Calculated properties

InSeO3F [#11] by SevenNet-0 (machine-learned potential) => atomic volume 15.7 Å³/atom
VPd3 [#221] by r²SCAN => density of electronic states g(E) within roughly 0.4 eV on either side of the Fermi level 0.902 states/eV per atom, spin polarization ratio near the Fermi energy 54.10 %, largest atomic spin magnetic moment 1.851 μ_B
Ta2NbV3N6 [P-6], neutral N vacancy, 36-atom cell by r²SCAN => average outward relaxation of the first-neighbor shell around the defect -0.003 Å, greatest distance moved by any host atom 0.066 Å
LiB6C [#38], Be_Li, 1 of 8 replaced by r²SCAN (remark: doubtful) => net spin magnetisation per cell 0.111 μ_B, largest atomic spin magnetic moment 0.016 μ_B
Cd5SSe2Te2 [#8] by PBEsol => enthalpy of formation -0.49 eV atom⁻¹
Mg8Bi(100) [#139], t_film = 19.4 Å by r²SCAN => specific surface energy 0.74 J/m²
calcium pyrotantalate (Ca2Ta2O7) [#12] by GW (G0W0@PBEsol) => calculated maximum gap around the Fermi energy 6.292 eV, calculated energy gap between occupied and unoccupied states 6.292 eV
Ti5Ga11 [P4mm], Mo substituting for Ti (site 1 of 5), 20% Mo by r²SCAN => a 3.871 Å, lattice constant c 16.36 Å, doped-site bond distance d_avg, averaged over the 12 nearest neighbours 2.798 Å, change in average atomic volume -0.483 %
Al5P4Sb [Cm] by HSE06 => calculated bandgap energy 1.26 eV
Hf3Ti2S5Se5 [#8], freestanding sheet, number of layers: 2 by optB88-vdW => CBM depth below vacuum 5.66 eV
UOs2 [P63/mmc], (10-10) surface, 4.7 Å film by BEEF-vdW => density of electronic states g(E) within roughly 0.2 eV on either side of the Fermi level 2.087 states/eV per atom
Ti2WMoTe8 [Pmm2] by rVV10 => density of electronic states g(E) within roughly 0.4 eV on either side of the Fermi level 0.756 states/eV per atom
Pd8Au2Te(110) [#12], t_film = 7.8 Å by OFR2 (remark: doubtful: it includes the strain energy of another functional's geometry) => specific surface energy 1.54 J/m²
K5AuBi2 [#166] by SG4 => calculated maximum gap around the Fermi energy 0.293 eV, calculated energy gap between occupied and unoccupied states 0.293 eV
Ba2Lu2O5 [#123], Sc_Lu, 1 of 8 replaced by HSE06 => a 4.283 Å, lattice constant c 8.468 Å, doped-site bond distance d_avg, averaged over the 5 nearest neighbours 2.066 Å, change in average atomic volume 0.008 %
Ca2CoWO6 [#225] by PET-OMat-S (machine-learned potential) => νH 0.310, polycrystalline longitudinal sound velocity 6.458 km s⁻¹, shear sound speed (polycrystalline) 3.386 km s⁻¹, ΘD (elastic) 487.5 K